Calculated properties

- BaSrGa4O8 (space group P-31m), neutral Ga vacancy, 42-atom cell: r2SCAN+rVV10 M$_{tot}$ per cell 3 Bohr magnetons, largest on-site spin moment 0.587 Bohr magnetons
- arsenic dioxide, $\mathrm{Br_{O}}$ (site 1 of 3) in a sheet, 1 in 16: r2SCAN meta-GGA substitution energy E$_{sub}$ 1.2 eV